RPBE ΔSCF on r2SCAN+rVV10 geometries predicts that a surface Cu atom (bonded to 9 Cu, and to C of the adsorbate; 0.4 Å above the adsorbate-free surface's top heavy atom) beside intact adsorbed 1,3-dimethylimidazol-2-ylidene on bare (111)-oriented copper surface (θ = 1.14 nm⁻²) (remark: its lab check passed, but had no case like this) has a Cu 2p3/2 core-electron binding energy (CEBE) from E_F on a scale anchored to one measured line of 932.81 eV and a Cu 2p3/2 core-level shift with respect to the substrate line of 0.00 eV.